{"formula": "pyrite-type zinc dioxide", "case": "uniaxial strain ∥ [111]: +3%", "xc": "PET-MAD-S 1.6+D3(BJ) (machine-learned potential)", "energy difference ΔE with respect to the unstrained lattice [meV/atom]": 4.883, "applied uniaxial stress (σ > 0 for tension) [GPa]": 5.684}